| compound | system | method | remark | density [g/cm³] | effective polar phonon frequency [cm-1] |
|---|---|---|---|---|---|
| polar orthorhombic ZrO$_{2}$ whose cation sites are 12.5% Gd and 6.25% Ti, with 3.12% of the O sites vacant to compensate | σ = 0, single SQS configuration, Zr$_{26}$Gd$_{4}$Ti$_{2}$O$_{62}$ | r2SCAN+rVV10 | the polar phase is strongly distorted | 6.181 | 283 |